First-principles data

r2SCAN run on Y2FeGa6 in Fm-3m finished: average DOS within approximately ±0.2 eV of the Fermi level = 0.326 states/eV per atom, spin polarization near the Fermi level = -29.77 %, Voigt–Reuss–Hill shear modulus = 36.30 GPa, isotropic Young's modulus in the Voigt–Reuss–Hill (VRH) scheme = 95.55 GPa, elastic stiffness c11 = 187.4 GPa, elastic stiffness c12 = 36.13 GPa
r2SCAN run on NbRhNi in Amm2, (010) surface, 5.4 Å film finished: average DOS within approximately ±0.2 eV of the Fermi level = 0.964 states/eV per atom
vdW-DF-cx run on Ta2WMn in P4/mmm finished: average DOS within approximately ±0.2 eV of the Fermi level = 0.581 states/eV per atom, mean magnitude of the group velocity on the Fermi surface = 5.028 10⁵ m/s
LDA run on Hf2TiMoN2 in Amm2 finished: average DOS within approximately ±0.2 eV of the Fermi level = 0.549 states/eV per atom
PBEsol run on (001) Pt5Ni7 surface in C2/m, film 16.4 angstroms in thickness finished: average DOS within approximately ±0.2 eV of the Fermi level = 1.630 states/eV per atom, spin polarization near the Fermi level = -56.70 %, largest atomic spin magnetic moment = 0.853 μB
r2SCAN+rVV10 run on Y2Zn6Ge3 in P-62m, (10-10) surface, 12.9 Å film finished: average DOS within approximately ±0.2 eV of the Fermi level = 0.369 states/eV per atom
PBEsol run on GdGa2 in P6/mmm, (11-20) surface, 4.2 Å film finished: average DOS within approximately ±0.2 eV of the Fermi level = 1.133 states/eV per atom, spin polarization near the Fermi level = -21.49 %, largest atomic spin magnetic moment = 7.107 μB
PBEsol run on Sc5Al3 in I4/mmm finished: average DOS within approximately ±0.2 eV of the Fermi level = 1.047 states/eV per atom, Voigt–Reuss–Hill shear modulus = 41.71 GPa, isotropic Young's modulus in the Voigt–Reuss–Hill (VRH) scheme = 105.0 GPa, elastic stiffness c11 = 118.2 GPa, elastic stiffness c12 = 36.00 GPa, elastic stiffness c13 = 63.53 GPa
r2SCAN run on Ru3GaAl2 in Cmmm finished: average DOS within approximately ±0.2 eV of the Fermi level = 0.776 states/eV per atom
optB86b-vdW run on IrO2, (100) film, about 9 Å thick finished: average DOS within approximately ±0.2 eV of the Fermi level = 0.727 states/eV per atom
r2SCAN run on (101) Ti5AlSb2 surface in I4/mcm, film 4.6 angstroms in thickness finished: average DOS within approximately ±0.2 eV of the Fermi level = 1.339 states/eV per atom
PBEsol run on VW in Imma finished: average DOS within approximately ±0.2 eV of the Fermi level = 0.812 states/eV per atom, mean magnitude of the group velocity on the Fermi surface = 4.750 10⁵ m/s
r2SCAN run on (001) Ni8Al surface in I4/mmm, film 5.2 angstroms in thickness finished: average DOS within approximately ±0.2 eV of the Fermi level = 1.256 states/eV per atom, spin polarization near the Fermi level = -68.92 %, largest atomic spin magnetic moment = 0.730 μB
r2SCAN run on Ti2O3, slab model of the (11-20) surface, approximately 8 Å thick, with Se on the outermost O sites finished: average DOS within approximately ±0.2 eV of the Fermi level = 0.509 states/eV per atom
HSE12s run on Sc4Ir2Rh in R-3m finished: average DOS within approximately ±0.2 eV of the Fermi level = 0.555 states/eV per atom
PBEsol run on Fe5Pt2PdNi2 in P4/mmm finished: average DOS within approximately ±0.2 eV of the Fermi level = 0.698 states/eV per atom, spin polarization near the Fermi level = -49.88 %, Voigt–Reuss–Hill shear modulus = 105.6 GPa, isotropic Young's modulus in the Voigt–Reuss–Hill (VRH) scheme = 272.9 GPa, elastic stiffness c11 = 420.2 GPa, elastic stiffness c12 = 82.90 GPa
r2SCAN run on (11-20) Ag2Al7 surface in P-31m, film 10.2 angstroms in thickness finished: average DOS within approximately ±0.2 eV of the Fermi level = 0.312 states/eV per atom
r2SCAN+SOC run on Pd5Ni2 in I4/mmm finished: average DOS within approximately ±0.2 eV of the Fermi level = 1.186 states/eV per atom, largest atomic spin magnetic moment = 0.845 μB, magnitude of the largest atomic orbital magnetic moment = 0.055 μB
PBEsol run on ZrAuZn2, slab model of the (110) surface, approximately 9 Å thick, with Cd on the outermost Zn sites finished: average DOS within approximately ±0.2 eV of the Fermi level = 0.503 states/eV per atom
HSE06 run on (100) Ni2HfGe2 surface in P4/nmm, film 3.8 angstroms in thickness finished: average DOS within approximately ±0.2 eV of the Fermi level = 0.480 states/eV per atom
rVV10 run on Co5Si in P4/mmm, (101) surface, 9.9 Å film finished: average DOS within approximately ±0.2 eV of the Fermi level = 0.959 states/eV per atom, spin polarization near the Fermi level = -53.63 %, largest atomic spin magnetic moment = 1.832 μB
optB86b-vdW run on (110) Pd5Al6 surface in C2/m, film 11.0 angstroms in thickness finished: average DOS within approximately ±0.2 eV of the Fermi level = 0.459 states/eV per atom
MGGAC run on CsCo2P2 in I4/mmm finished: average DOS within approximately ±0.2 eV of the Fermi level = 0.476 states/eV per atom
HISS run on (110) ZrPdIn2 surface in P4/mmm, film 9.1 angstroms in thickness finished: average DOS within approximately ±0.2 eV of the Fermi level = 0.460 states/eV per atom
PBEsol run on (110) D03 Fe3Ge surface, film 6.0 angstroms in thickness finished: average DOS within approximately ±0.2 eV of the Fermi level = 0.989 states/eV per atom, largest atomic spin magnetic moment = 2.583 μB
rev-vdW-DF2 run on (100) VWRu surface in P4/nmm, film 4.5 angstroms in thickness finished: average DOS within approximately ±0.2 eV of the Fermi level = 0.890 states/eV per atom, spin polarization near the Fermi level = 19.83 %, largest atomic spin magnetic moment = 0.746 μB
r2SCAN+SOC run on (101) BaSr4Zn surface in P4/mmm, film 11.6 angstroms in thickness finished: average DOS within approximately ±0.2 eV of the Fermi level = 1.324 states/eV per atom
MVS run on (10-11) Sc2Ag2C surface in R-3m, film 11.2 angstroms in thickness finished: average DOS within approximately ±0.2 eV of the Fermi level = 0.508 states/eV per atom
r2SCAN+SOC run on (10-10) Y2ZrRh3 surface in P-3m1, film 12.2 angstroms in thickness finished: average DOS within approximately ±0.2 eV of the Fermi level = 0.565 states/eV per atom
r2SCAN run on (110) Hf2RhZn surface in P4/mmm, film 9.3 angstroms in thickness finished: average DOS within approximately ±0.2 eV of the Fermi level = 0.709 states/eV per atom
HSE03 run on Pd5NiGeSi2 in Amm2, (010) surface, 16.9 Å film finished: average DOS within approximately ±0.2 eV of the Fermi level = 0.173 states/eV per atom
r2SCAN run on SrLa2 in P-3m1, (10-11) surface, 15.5 Å film finished: average DOS within approximately ±0.2 eV of the Fermi level = 1.548 states/eV per atom